compound & symmetry & theory & result \\
\hline
Al$_{2}$B$_{2}$As$_{3}$P & Pm & r2SCAN & m$_{h}$* (harmonic average over directions) 0.390 m₀; highest Γ-point phonon frequency of the simulation cell 629.6 cm⁻¹; mixing energy relative to AlBP$_{2}$ and AlBAs$_{2}$ in the Pmn21 structure 28.68 meV/atom \\
KNaZnO$_{2}$ & C2/c & HSE06 & calculated minimum direct band gap 3.396 eV \\